* Sc2Te3 (space group C2/m), (010) surface, 18.2 Å film: r2SCAN specific surface energy 0.36 J/m2
* AuInSn2 (space group R3m), (11-20) surface, 4.3 Å film: PBEsol specific surface energy 0.61 J/m2